Simulation summary

Q: What does HSE06 on r2SCAN geometries give for a Ga atom (with a share of the trapped electrons; neighbours O at 1.86, 1.87 and 1.89 Å; H at 1.53 Å; nearest metal Zn at 2.90 Å; 1.53 Å from the defect) at an O vacancy with one H 3.9 Å away (charge -1; as H on metal; the missing O was bonded to 3 Ga; the metals nearest to the vacant site are Ga at 1.3 Å, Ga at 1.5 Å, Zn at 1.8 Å, Zn at 3.2 Å and Zn at 3.3 Å) in amorphous Ga-Zn oxide (Ga:Zn = 1:1) (remark: such values missed their lab check; a learned potential made the glass; metals trap two of the electrons)?
A: The ⁷¹Ga quadrupole coupling constant (C_Q) is -27.6 MHz and the η (EFG) is 0.37.

Q: What does r2SCAN molecular dynamics give for a PKA on the Al sublattice of AlAs [F-43m] (single 24.8 eV recoil event, 4 As nearest neighbours, 144-atom supercell at 0 K, initial velocity ~3° from [111] and 3° from the vector to one of those neighbours, aimed to miss the As atom 2.5 Å ahead by 0.1 Å)?
A: The kinetic energy of the primary knock-on atom at 3.4 fs is 23.15 eV, the kinetic energy of the primary knock-on atom at 5.17 fs is 20.00 eV, the kinetic energy of the primary knock-on atom at 7.12 fs is 13.74 eV, the kinetic energy of the primary knock-on atom at 11.09 fs is 0.65 eV, the kinetic energy of the primary knock-on atom at 15.98 fs is 4.60 eV and the kinetic energy of the primary knock-on atom at 24.24 fs is 7.37 eV.

Task: estimate the PBEsol (partly with r2SCAN force constants) + T-matrix and Boltzmann transport result for a vacancy on the Te sublattice of cubic ZnTe (charge state +2, free-carrier scattering neglected) (remark: the same calculation in r2SCAN missed its lab check on dopants that give free carriers; the defect's scattering is probably a little low; a lower structure may have been missed; this charge state may not be the stable one).
Answer: κph (T = 300 K, n_def = 1 × 10¹⁷ cm⁻³) 21.5 W/(m K), kL (300 K, defect conc. 1e18 cm⁻³) 20.6 W/(m K), phonon thermal conductivity at room temperature and a defect density of 1 × 10¹⁹ cm⁻³ 15.2 W/(m K), lattice contribution to the thermal conductivity at room temperature with 1 × 10²⁰ defects per cm³ 6.57 W/(m K) and lattice thermal conductivity (LTC) with 1 × 10^21 defects/cm^3 at room temperature 2.16 W/(m K)

Q: What does r2SCAN+rVV10 give for a substrate-free HfO2 film with a thickness of 6 cation layers, cut parallel to the (001) plane of the polar Pca21 crystal (polar axis c, 1×2 cell, with 2 × (OH⁻ added on the positive face and H⁺ added on the negative face), doped with 2 N for O and 1 O vacancy per 52 Å² cell, dopants in the outermost cation layer at the polarization's negative face) (remark: not checked against measurements)?
A: The nitrogen doping energy ΔE for film + NH3 → doped film + H2O is 2.031 eV per N.

Q: What does PBE0-D3(BJ)//ωB97X-D3(BJ) give for the gas-phase ligand exchange RhF6 + BCl3 → RhClF5 + BCl2F (remark: not checked against measurements)?
A: The ΔH of reaction at 298 K is -94.9 kJ/mol.

Q: What does LC-ωPBE-D3(BJ)/SMD//B3LYP-D4 give for OH⁻ attack on the Si-C bond of SiF3-CH=CH2 in water, a cluster model of pristine or plasma-treated low-k dielectric (extra explicit waters: 3, etchant: 1 M, mechanism: associative, path: alternative to the lowest found) (remark: this method missed its lab check; rough, as a constrained structure stands in for a saddle)?
A: The largest free energy barrier at 25 °C measured from the reactants or any preceding minimum is 130.1 kJ/mol.

Task: estimate the r2SCAN+rVV10 result for the ligand transfer F* + SiHCl(CH3)2 → Cl* + SiHF(CH3)2, which hands Cl to a top Al atom (originally bonded to 5 F) on alpha-AlF3(11-20) (1.39 nm^2 surface supercell).
Answer: interatomic Cl-Al distance in the activated complex (bond made by the reaction) 2.26 Å, interatomic Si-F distance in the activated complex (bond made by the reaction) 2.04 Å, interatomic Si-Cl distance in the activated complex (bond cleaved by the reaction) 2.61 Å and lower bound on the barrier's imaginary frequency along the reaction coordinate at the transition state 139 cm^-1

Task: estimate the r2SCAN+rVV10//rev-vdW-DF2 result for the reaction Ni(CH2CHCH2)(Cp)* → Ni(CH2CHCH2)* + (Cp)* on Si-terminated NiSi2(111) precovered with 5.2 H per nm² (cell cross-section 1.15 nm^2) (remark: the same calculation in rev-vdW-DF2 missed its lab check on clean surfaces' barriers; DFT didn't follow the whole path).
Answer: intrinsic activation energy of the surface step, from the adsorbed reactant 0.69 eV and transition-state energy relative to the gas-phase reactant -1.07 eV

Task: estimate the r2SCAN+rVV10 result for SiMe3Cl adsorbed on bare tetragonal W2N(001), of the β-Mo2N type (coverage 0.68 per nm², intact) (remark: the surface is metastable, as it has a lower form; at best metastable, as a reacted form is lower in r2SCAN+rVV10).
Answer: net Bader charge of the adsorbate -0.05 e and ΔWF on adsorption -0.87 eV

Q: What does G0W0@ωB97X-D3(BJ)//ωB97X-D3(BJ) give for gaseous Ga(O2CH) (name: (formato)gallium) (remark: not checked against measurements)?
A: The electron binding energy of occupied level 2, numbered downward from the highest with degenerate levels taken together is 11.4 eV, the electron binding energy of occupied level 3, numbered downward from the highest with degenerate levels taken together is 13.7 eV, the electron binding energy of occupied level 4, numbered downward from the highest with degenerate levels taken together is 15.3 eV, the electron binding energy of occupied level 5, numbered downward from the highest with degenerate levels taken together is 16.1 eV, the electron binding energy of occupied level 6, numbered downward from the highest with degenerate levels taken together is 16.9 eV and the electron binding energy of occupied level 7, numbered downward from the highest with degenerate levels taken together is 20.4 eV.

Task: estimate the HSE06 on r2SCAN geometries result for the recoil ejection of Si from the surface of Si0.5Ge0.5(100)-(2×1), with one H on each dimer atom (kick along the outward normal to the Si atom, which has 3 Si-Ge and 1 Si-Si bonds to the surface and lies 2.69 Å below the highest atom, 1.22 nm² cell at 0 K) (remark: not checked against measurements).
Answer: energy to remove a neutral Si atom to infinity without relaxation 8.69 eV

Task: estimate the HISS result for Mg on Ti's site in anatase TiO2 [I41/amd] (net spin 1 μB at charge +1 and 0 μB at charge 0) (remark: the same atoms are lower as another defect; such values missed their lab check).
Answer: E(q = +1, Req of q = 0) − E(q = +1, Req of q = +1) 1.62 eV, Huang-Rhys parameter for charge state +1, from the relaxed geometry of charge state 0 36, accepting-mode phonon energy ħΩ for charge state +1, along the +1/0 configuration coordinate 40 meV, E(q = 0, Req of q = +1) − E(q = 0, Req of q = 0) 1.75 eV, Huang-Rhys parameter for charge state 0, from the relaxed geometry of charge state +1 36 and accepting-mode phonon energy ħΩ for charge state 0, along the +1/0 configuration coordinate 45 meV